Calculated properties

monoclinic hafnia, barium replacing hafnium complexed with the lithium interstitial, charge 0, spin 1/2, about C1 symmetry, nucleus: O with 1 O at 2.06 Å and 3 Hf at 2.13 to 2.30 Å, with the most spin by HSE06 (remark: this charge is never the stable one) => l = 1 component of the spin population in the atom's PAW sphere 0.515 electrons
anatase (titania), aluminum replacing titanium complexed with the hydrogen interstitial, charge +1, spin 1/2, about Cs symmetry, nucleus: Ti with 6 O at 1.85 to 2.08 Å, 2.08 Å from the atom with the most spin by HSE06 (remark: a lower, rearranged state exists) => l = 1 component of the spin population in the atom's PAW sphere -0.003 electrons, integrated d spin density inside the atomic PAW sphere -0.021 electrons